Simulation summary

tetragonal SrCuMnAs2(100) surface [I-4m2, No. 119] (slab thickness = 6.0 Å) was studied in GGA-PBEsol, where its magnetization M equals 0.65 μB per atom. monoclinic TiW2VO8 [Cm, No. 8] was studied in HSE, where its magnetization M equals 0.12 μB per atom. cubic NiAg(110) surface [Pm-3m, No. 221] (slab thickness = 8.5 Å) was studied in GGA-PBEsol, where its magnetization M equals 0.18 μB per atom. The (100) surface of BaFe2P2O8 [P-1] (8.1 Å film) was studied in r²SCAN, where its magnetization M equals 0.62 μB per atom. hexagonal HfFeGe(10-10) surface [P-62m, No. 189] (slab thickness = 5.6 Å) was studied in GGA-PBEsol (remark: doubtful), where its magnetization M equals 0.38 μB per atom. Within r2SCAN+rVV10, trigonal Co3Al2Fe [P-3m1, No. 164] is found to have a magnetization M of 0.86 μB per atom. A 2D form of VCr2Se2Te4 was studied in GGA-PBEsol, where its magnetization M equals 0.51 μB per atom. Within GGA-PBEsol, monoclinic CoCu(001) surface [P2/m, No. 10] (slab thickness = 6.1 Å) is found to have a magnetization M of 0.84 μB per atom. Within GGA-PBEsol, tetragonal Fe2CoNi [P4/mmm, No. 123] (remark: doubtful: the cell's symmetry or starting geometry may have kept it from a lower structure) is found to have a magnetization M of 1.93 μB per atom. A (001)-oriented slab of FeMoSi2 (roughly 9 angstroms thick, using the ordered phase's crystallographic axes, outermost molybdenum atoms replaced by chromium) was studied in GGA-PBE, where its magnetization M equals 0.61 μB per atom. The (110) surface of MnFePtNi [P4mm] (7.6 Å film) was studied in r²SCAN, where its magnetization M equals 2.06 μB per atom. Within PW91, tetragonal KCoMnAs2(100) surface [I-4m2, No. 119] (slab thickness = 5.7 Å) is found to have a magnetization M of 0.72 μB per atom. Within DFT-LDA, the (110) surface of MnZn [Pm-3m] (10.4 Å film) is found to have a magnetization M of 1.49 μB per atom. Within r²SCAN, the (001) surface of V4GaS8 [F-43m] (4.8 Å film) is found to have a magnetization M of 0.38 μB per atom. Within GGA-PBEsol, hexagonal ThCoAu [P63/mmc, No. 194] is found to have a magnetization M of 0.27 μB per atom. Within WC, orthorhombic MnCoP(010) surface [Pnma, No. 62] (slab thickness = 6.9 Å) is found to have a magnetization M of 1.01 μB per atom. L12 Fe3Pt(111) surface (slab thickness = 4.2 Å) was studied in WC, where its magnetization M equals 2.22 μB per atom. Within LDA (VWN), orthorhombic MoFe2B4 [Immm, No. 71] is found to have a magnetization M of 0.19 μB per atom. L12 FeNi3 [Pm-3m, No. 221] was studied in GGA-PBE, where its magnetization M equals 1.18 μB per atom. In the lab, FeNi3 (Pm-3m) shows a saturation moment per atom of 1.22 μB (single crystal, 300 K, atomically ordered, volume magnetization). Within GGA-PBEsol, the (001) surface of NiO [Fm-3m] (10.2 Å film) (remark: not the ground state; doubtful) is found to have a magnetization M of 0.45 μB per atom. tetragonal MnFeNi2(110) surface [P4/mmm, No. 123] (slab thickness = 7.4 Å) was studied in DFT-LDA, where its magnetization M equals 1.91 μB per atom. orthorhombic HfTa2TiO8 [Cmm2, No. 35] was studied in GGA-PBE, where its magnetization M equals 0.16 μB per atom. orthorhombic perovskite CaRuO3 was studied in HSE06+D3(BJ), where its magnetization M equals 0.40 μB per atom. Within DFT-LDA, RhCo2Ni2 [Immm] is found to have a magnetization M of 1.02 μB per atom. Within DFT-LDA, the (100) surface of Co2NiAl [I4/mmm] (7.0 Å film) is found to have a magnetization M of 0.73 μB per atom. A (110)-oriented slab of Fe (thickness ≈ 11 Å, Ir substituted for the outermost Fe) was studied in GGA-PBEsol (remark: doubtful), where its magnetization M equals 0.31 μB per atom. Within PW91, rhombohedral Fe2Ni2AsP(11-20) surface [R-3m, No. 166] (slab thickness = 3.7 Å) is found to have a magnetization M of 0.72 μB per atom. Within r²SCAN, a (110) film of MnZnS2 (about 7 Å thick ({100} on the underlying cubic axes)) is found to have a magnetization M of 1.23 μB per atom. A 2D form of monoclinic AlVSe2Te2 [Pm, No. 6] (2-layer-thick film) was studied in vdW-DF-C09, where its magnetization M equals 0.14 μB per atom. Within vdW-DF-C09, triclinic CuV2O6 is found to have a magnetization M of 0.02 μB per atom. MnFeGe4 [I422] was studied in GGA-PBE, where its magnetization M equals 0.45 μB per atom. Within GGA-PBEsol, Cr2CN [P-3m1] is found to have a magnetization M of 0.10 μB per atom.